PZT 50/50 in R3m, no. 160, interstitial Fe atom (Fe_i) by DD-RSH-CAM -> r_min(Fe–O), charge state q = +6 1.80 angstrom, r_min(Fe–O), charge state q = +5 1.79 angstrom, r_min(Fe–O), charge state q = +3 1.91 angstrom, r_min(Fe–O), charge state q = +2 2.01 angstrom, r_min(Fe–O), charge state q = 0 1.95 angstrom
rhombohedral lanthanum aluminate, interstitial Fe atom (Fe_i) by HSE06 -> r_min(Fe–O), charge state q = +3 1.79 angstrom, r_min(Fe–O), charge state q = +2 1.85 angstrom, r_min(Fe–O), charge state q = +1 1.91 angstrom, r_min(Fe–O), charge state q = 0 1.98 angstrom